Calculated properties

With DFT (PBEsol), we obtain for ordered Al₀.₅Ga₀.₅P (P3m1, no. 156) a hole mass (harmonic mean over directions) of 0.322 m_e.

With PBE+D3(BJ), we obtain for CsRbLu2Se4 (P1) a hole mass (harmonic mean over directions) of 0.397 m_e.

Calculations on BaO₆SrZr₂ (Cmcm, no. 63) (biaxial ε_∥ = +1.6%, (001) plane) with DFT (PBE) (remark: doubtful) yield a hole mass (harmonic mean over directions) of 2.150 m_e.

Calculations on beta-silicon nitride (under uniaxial strain of -3% in the [1-100] direction) with vdW-DF-cx yield a hole mass (harmonic mean over directions) of 0.975 m_e, an energy relative to the unstrained cell of 8.739 meV/atom and a uniaxial stress, positive in tension of -8.544 GPa.

With WC, we obtain for a sheet of MoSSe a hole mass (harmonic mean over directions) of 0.662 m_e.

Calculations on Ga5AlP2As4 (R3) (at 2 GPa) with DFT (PBE) yield a hole mass (harmonic mean over directions) of 0.174 m_e.

Calculations on ZrSi3O8 (Fmm2) (+3% biaxial strain in the (100) plane, other dimensions held) with DFT (PBEsol) (remark: doubtful) yield a hole mass (harmonic mean over directions) of 1.909 m_e.

With DFT-LDA, we obtain for Hf₃N₈Si₃ (Pm, no. 6) (constrained to the Ge₃Si₃N₈ lattice) a hole mass (harmonic mean over directions) of 0.812 m_e.

With DFT (PBE), we obtain for CuLiO₆Ta₂ (R3, no. 146) (remark: doubtful) a hole mass (harmonic mean over directions) of 3.732 m_e.

Calculations on SiGe (C2/c) (at 1 GPa) with DFT (r2SCAN) yield a hole mass (harmonic mean over directions) of 0.162 m_e.

Calculations on ordered GaP₀.₅As₀.₅ (Cm, no. 8) with GLLB-SC yield a hole mass (harmonic mean over directions) of 0.180 m_e.

With DFT (r2SCAN), we obtain for diopside (CaMgSi2O6) (C2/c) a hole mass (harmonic mean over directions) of 2.166 m_e.

With DFT (PBEsol), we obtain for O₇Sc₂Ti₂ (C2/m, no. 12) (under uniaxial strain of -0.75% in the [100] direction) (remark: doubtful) a hole mass (harmonic mean over directions) of 1.291 m_e.

With DFT (PBE), we obtain for BaSrHf2O6 (P4/mmm) (remark: doubtful) a hole mass (harmonic mean over directions) of 1.146 m_e.

With DFT (PBE), we obtain for Cl₆PbSnZn (P312, no. 149) (remark: doubtful) a hole mass (harmonic mean over directions) of 0.651 m_e.

Calculations on Al₂BInN₄ (Pm, no. 6) with mBJ yield a hole mass (harmonic mean over directions) of 0.824 m_e.